Q: What does BEEF-vdW give for HfNi₂P₂ [No. 139]?
A: The density of states within about 0.2 eV of the Fermi energy is 0.393 states/eV per atom.

Q: What does r²SCAN give for ordered Al₀.₅Ga₀.₅VO₄ [No. 8]?
A: The static ε_r is 26.3.

Q: What does PET-OMat-S (machine-learned potential) give for Mg₂CdHgZn₂Te₆ [No. 3] (remark: without LO-TO splitting)?
A: The maximum zone-center phonon frequency (no LO-TO splitting) is 254 cm^-1.

Q: What does PBEsol+DMFT give for Zr2NiAs4 [P-4m2]?
A: The calculated VBM–CBM gap is 0.00 eV.

Task: estimate the GGA-PBEsol result for Ta3Mo2 [R-3m].
Answer: lowest Γ-point phonon frequency excluding acoustic modes (imaginary reported as negative) 140.6 cm^-1

Task: estimate the HSE result for ZrPtGe2 [P4/nmm] (on the lattice of ZrCoGe2).
Answer: calculated VBM–CBM gap 0.00 eV

Q: What does SevenNet-l3i5 (machine-learned potential) give for Cr2Ta2C3 [C2/m] (remark: without LO-TO splitting)?
A: The maximum zone-center phonon frequency (no LO-TO splitting) is 696 cm^-1.

Task: estimate the PET-OMat-S (machine-learned potential) result for Zr₅Cr [No. 123].
Answer: lowest Γ-point phonon frequency excluding acoustic modes (imaginary reported as negative) 47.77 cm^-1

Task: estimate the GGA-PBEsol result for ScTi₂Nb₃Mo₃Ga₃ [No. 35] (remark: doubtful: it relaxed to a cell whose proportions differ from the given one's by over 8%).
Answer: density of states within about 0.4 eV of the Fermi energy 0.570 states/eV per atom, G_H 75.37 GPa, Young's modulus E in the Hill approximation 195.7 GPa, max. Γ phonon freq. (computed cell) 289.8 cm^-1, ΔH_mix relative to TiNbMoGa (P4mm) and ScNbMoGa (P4mm) 5.368 meV per atom and Poisson's ratio from the Hill-averaged bulk and shear moduli 0.298

Task: estimate the GGA-PBEsol result for Heusler Co₂MnGa ((111)-plane biaxial strain: +2%).
Answer: lowest Γ-point phonon frequency excluding acoustic modes (imaginary reported as negative) 212.0 cm^-1

Q: What does PET-OMAD-S (machine-learned potential) give for BaSrCd2Zn2 [P-3m1]?
A: The B_0 is 33 GPa.

Q: What does TASK give for PbSnAs₂ [No. 122]?
A: The calculated direct gap E_g,dir is 0.699 eV.

Q: What does r²SCAN give for Hf₄Mo [No. 166]?
A: The ρ_0 × λ (∥ c) is 16.94 10⁻¹⁶ Ω m².

Q: What does r²SCAN give for B4 magnesium selenide?
A: The a-axis lattice constant is 4.222 Å, the cell length c is 6.813 Å, the calculated density is 3.260 g/cm³, the average nearest-neighbour interatomic distance is 2.574 Å and the shortest interatomic distance involving Mg is 2.574 Å.
As measured, it has a = 4.145, c = 6.723 Å (hexagonal). As measured, MgSe (rock salt, Fm-3m) has a density of 4.2 g/cm³.

Q: What does r²SCAN give for Ca₂ZnNi₂ [No. 71] (with the lattice vectors of Ca₂MgNi₂)?
A: The average nearest-neighbour interatomic distance is 2.669 Å and the average Zn-site bond length (4 nearest neighbors) is 2.434 Å.

Q: What does GGA-PBEsol give for L12 Ag₃In?
A: The e-ph coupling constant is 0.305 and the electron mean free path at 300 K is 18.47 nm.